First-principles data

rev-vdW-DF2 gives cyclo[C(CH2CH3)(SiCl)CHCHCHCH] adsorbed on Si-terminated CoSi2(111) a d_min(Si–Co), adsorbate Si to surface Co of 2.23 Å, a shortest adsorbate-surface Si-Si bond length of 2.38 Å, a d_min(C–Si), adsorbate C to surface Si of 1.99 Å, a longest C-C bond length in the adsorbate of 1.59 Å, a d(C–Si) in the adsorbate of 1.93 Å and a d(Si–Cl) in the adsorbate of 2.10 Å.
vdW-DF2 predicts that DMAS on bare Co(0001) (undissociated, 1.19 molecules/nm²) (remark: partly dissociated, with a bond stretched by over 18%; at best metastable, as a reacted form is lower in r2SCAN+rVV10) has a d_min(Si_ads-Co_surf) of 2.31 Å.
rev-vdW-DF2 gives SiCl2CH3/CoSi(100) with mixed Co/Si termination a d_min(Si–Co), adsorbate Si to surface Co of 2.23 Å, a d_min(Cl–Co), adsorbate Cl to surface Co of 2.41 Å, a d(C–H) in the adsorbate of 1.10 Å, a d(C–Si) in the adsorbate of 1.88 Å and a length of the longest Si-Cl bond within the adsorbed species of 2.27 Å.